First-principles data

formula & symmetry & system & theory & result \\
\hline
Hf$_2$Se & - & (0001) thin film, t ≈ 12 Å, outermost Hf atoms replaced with Ti & hybrid DFT (HSE06) & N(E) within ~0.2 eV of E$_F$ 0.409 states/eV per atom; near-E$_F$ spin polarization -8.33 %; largest single-site spin moment (m$_{max}$) 1.780 μB \\
Cd$_3$Se$_2$Te(010) slab & Cc & film 7.6 angstroms in thickness & vdW-DF-cx & EA 4.3 eV \\